Computed values

Q: What does r²SCAN give for Sc2Rh5Si [Cmmm]?
A: The net magnetic moment μ is 0.0 μB per atom.

Q: What does r2SCAN+rVV10 give for Mg(ClO3)2·2H2O [P21/c]?
A: The net magnetic moment μ is 0.0 μB per atom.

Task: estimate the HSE06 result for MgNb2O6 [P21/c].
Answer: net magnetic moment μ 0.0 μB per atom

Q: What does r²SCAN give for Ti6VIr5 [Cmmm]?
A: The net magnetic moment μ is 0.0 μB per atom.

Task: estimate the r²SCAN result for Co11AuGa24 [I4/mmm] (remark: the magnetic order is undecided).
Answer: net magnetic moment μ 0.0 μB per atom

Task: estimate the r2SCAN+rVV10 result for Rb3Sb2Cl9 [Pnma].
Answer: net magnetic moment μ 0.0 μB per atom

Q: What does r²SCAN give for ordered Cu2Cd0.5Zn0.5GeS4 [P-42m]?
A: The net magnetic moment μ is 0.0 μB per atom.

Q: What does r2SCAN+rVV10 give for Tm2AlTe [Cmcm] (remark: 4f moments left out)?
A: The net magnetic moment μ is 0.0 μB per atom.

Q: What does PBEsol give for Sr2Nb8O11 [I4/mmm]?
A: The net magnetic moment μ is 0.0 μB per atom.

Task: estimate the LDA result for ScAg3Zn8 [P3m1].
Answer: net magnetic moment μ 0.0 μB per atom

Task: estimate the PBEsol result for TiNb5C5 [Cm].
Answer: net magnetic moment μ 0.0 μB per atom

Q: What does HSE06 give for La2Al4O9 [Pbam]?
A: The net magnetic moment μ is 0.0 μB per atom.

Task: estimate the HSE06 result for Ca3Al3N5 [P-1].
Answer: net magnetic moment μ 0.0 μB per atom

Task: estimate the r²SCAN result for Gd2Ni7 [R-3m].
Answer: net magnetic moment μ 1.4 μB per atom
Experiment gives Gd2Ni7 (phase not stated) a saturation moment per atom of 1.406 μB.

Q: What does r²SCAN give for La2Ag3 [Cmcm] (remark: the magnetic order is undecided)?
A: The net magnetic moment μ is 0.0 μB per atom.

Q: What does r²SCAN give for Ag16Cd7MnSi8O32 [P1] (remark: the magnetic order is undecided)?
A: The net magnetic moment μ is 0.1 μB per atom.